DFT results

According to r2SCAN meta-GGA, Hf5Au4 in I4/mmm (remark: the magnetic order is undecided) has a magnetization M of 0.00 μB/atom.

At the HSE06 hybrid DFT level, Na3AuAl4Si8O24 in P2 shows a calculated E_gap of 4.44 eV.